formula	space group	system	theory	remark	result
low-cristobalite SiO2(101) (single-silanol coverage: 4.9 nm⁻²)	-	band of the bend of OH bonded to Si (one mode per cell) at the reacting site after the step O-Hf(C5H5)(NMe2)(OH)* + H2O → O-Hf(C5H5)(OH)2* + HNMe2 (earlier: HfCp(NMe2)3 binds at O-H and loses NMe2 as HNMe2, then H2O replaces the grafted group's NMe2 with OH, releasing HNMe2), 1.6 nm² cell	rev-vdW-DF2	such values missed their lab check in r2SCAN+rVV10; the product may have lower forms	ω_harm 1063 cm-1
p(2×2)-O on Ru(0001) at a quarter monolayer in hcp hollows	-	band of the antisymmetric N-C stretch of CH3 bonded to N (mixed with the rock of CH3 bonded to N; the lower in wavenumber of 2 such; 2 modes per cell) at the reacting site after the step Ti(NMe2)4 → Ti(NMe2)3* + NMe2*, 1.0 nm² cell	DFT (PBEsol)	such values missed their lab check in r2SCAN+rVV10; the product may have lower forms	intensity-weighted band centre (harmonic) 1016 cm-1
hydroxylated alpha-Al2O3 (0001) carrying 15.3 × 10¹⁴ bridging OH/cm²	-	band of the antisymmetric C-H stretch of CH3 bonded to Si (4 modes per cell) at the reacting site before the step O-H* + O-SiMe2(NMe2)* → (O)2SiMe2* + HNMe2 (earlier: SiMe2(NMe2)2 binds at O-H and loses NMe2 as HNMe2), 1.4 nm² cell	rev-vdW-DF2	such values missed their lab check in r2SCAN+rVV10	intensity-weighted band centre (harmonic) 3000 cm-1
monoclinic HfO2	-	sulfur-calcium pair (S(O)–Ca(Hf)), charge +4, at a 3-fold site of O, C1 symmetry, local vibrational mode: the 3rd highest of 3	r2SCAN meta-GGA	its lab check passed, but had no case like this; the structure may be metastable in r2SCAN; may lie within the host's longitudinal optical band	harmonic vibrational wavenumber 850 cm-1; harmonic vibrational wavenumber after ³²S → ³⁴S isotopic substitution at the S atom of the defect 842 cm-1
wurtzite AlN	P63mc, hexagonal	beryllium-beryllium pair (Be(Al)–Be(Al)), charge -1, Cs symmetry, local vibrational mode: the only one, in a phonon gap	HSE06 at r2SCAN's lattice	its lab check passed, but had no case like this	harmonic vibrational wavenumber 594 cm-1
amorphous InGaZnO4 with 6.9 OH per nm²	-	loss peak (mostly the O-H stretch of OH bonded to two Zn) in the infrared difference spectrum (after less before, reacting groups only, field normal to the surface, 20 cm-1 line width) of the step O-H* + O-ZnEt* → (O)2Zn* + C2H6 (earlier: ZnEt2 binds at O-H and loses Et as C2H6), 1.2 nm² cell	r2SCAN+rVV10	such values missed their lab check in r2SCAN+rVV10; one small patch, and a learned potential made the glass; the product may have lower forms	ω_harm 3759 cm-1
adsorbate-free Mo(110)	-	gain peak (mostly the antisymmetric C-H stretch of CH3 bonded to C) in the infrared difference spectrum (after less before, reacting groups only, field normal to the surface, 20 cm-1 line width) of the step AlMe2(OiPr) → AlMe(OiPr)* + Me*, 1.1 nm² cell	r2SCAN+rVV10	such values missed their lab check in r2SCAN+rVV10; the product may have lower forms	ω_harm 3083 cm-1
Si(100)-(2×1) with 0.5 ML OH and 0.5 ML H (one of each on every dimer, OH all on one side of the row)	-	band of the Si-H stretch of SiH bonded to three Si (2 modes per cell) at the reacting site before the step O-H* + O-MoO2Cl* → (O)2MoO2* + HCl (earlier: MoO2Cl2 binds at O-H and loses Cl as HCl), 1.2 nm² cell	rev-vdW-DF2	-	intensity-weighted band centre (harmonic) 2087 cm-1